Calculated properties

[scalar-relativistic CCSD(T)] pair of neutral C and V atoms in vacuum, lowest electronic state found, relative to the separate atoms (remark: not checked against measurements): interaction potential at an internuclear distance of 0.35 Å = 857.8 eV, interaction potential at an internuclear distance of 0.4 Å = 618.1 eV, interaction potential at an internuclear distance of 0.45 Å = 458.5 eV, interaction potential at an internuclear distance of 0.5 Å = 343.5 eV, interaction potential at an internuclear distance of 0.6 Å = 189.6 eV, interaction potential at an internuclear distance of 0.7 Å = 103.5 eV
[HISS] beta-silicon nitride [P6₃/m, No. 176], Tiᵢ, net spin 3 μB at charge +1 and 2 μB at charge 0 (remark: one charge is never the lowest (negative U); such values missed their lab check): emission FWHM at 0 K for hole capture in charge state 0 = 0.61 eV
[DFT-r2SCAN] amorphous oxide with a metal composition of In:Ga:Zn = 1:1:2, interstitial H (charge 0; as H on metal; nearest metals Zn at 1.7 Å, In at 1.8 Å, Zn at 2.7 Å, Ga at 3.3 Å and In at 3.4 Å) (remark: not checked against measurements; a learned potential made the glass; the structure isn't a minimum in HSE06; this form is never the stable one in HSE06): standard deviation σ of the entire In, Ga and H hyperfine pattern in ESR = 23.6 mT, standard deviation σ of the entire In, Ga and H hyperfine pattern in ESR after removing the nucleus with the largest contribution = 16.1 mT, participation ratio (PR) of the spin density as a fraction of a roughly 160-atom cell = 0.072
[r2SCAN + spin-orbit coupling] La₃Pt₂ [R3̄, No. 148], r2SCAN structure: mean Fermi velocity vF = 1.70 ×10⁵ m/s
[RPBE] diffusion of the Ni vacancy along the (111) twin boundary in MnP-type NiSi (remark: not checked against measurements): barrier height for diffusive migration along [11̄0] = 1.58 eV, migration energy in the plane, orthogonal to [11̄0] = 1.58 eV, excess migration barrier over bulk for the easiest direction = -0.24 eV, migration barrier in the easiest direction minus the bulk's, plus the segregation energy = -0.54 eV
[r2SCAN molecular dynamics] graphite(0001), one impact of a neutral 5 eV Ar atom, incident at 45° from the normal, on a line that passes 1.26 Å from C at the top and 0.43 Å from C at the top, slab at 0 K (remark: the total energy wasn't well conserved; one trajectory, not a mean): highest recoil energy among the slab's carbon atoms = 0.43 eV
[RPBE on rescaled r2SCAN geometries] Mo₃Al [Pm3̄n, No. 223] (remark: not checked against measurements): bulk Sharvin conductance per unit area in the [001] direction at 300 K = 0.564 ×10¹⁵ S/m²
[DFT-HSE06] YNiGe₂ [Cmcm, No. 63], r2SCAN structure, axes a < c < b: (ρ₀λ)_a, constant mean free path = 13.4 ×10⁻¹⁶ Ω m², ρλ along the b axis at constant λ = 21.6 ×10⁻¹⁶ Ω m², ρ₀λ product along c (constant mean free path approximation) = 12.4 ×10⁻¹⁶ Ω m², resistivity × mean free path (constant MFP, based on direction-averaged conductivity) = 14.8 ×10⁻¹⁶ Ω m²